Q: What does PBEsol give for Na2Zn2O3 [P43212]?
A: The electron effective mass is 0.24 mₑ.

Task: estimate the LDA result for HfZr3O8 [Pm] (+2.4% biaxial strain in the (001) plane) (remark: doubtful).
Answer: electron effective mass 2.28 mₑ

Q: What does PBE give for Sr$_2$Cl$_2$BrI [#160] ((0001)-plane biaxial strain: +3.6%)?
A: The electron effective mass is 0.35 mₑ.

Task: estimate the PBEsol result for Zn$_5$STe$_4$ [#160].
Answer: electron effective mass 0.11 mₑ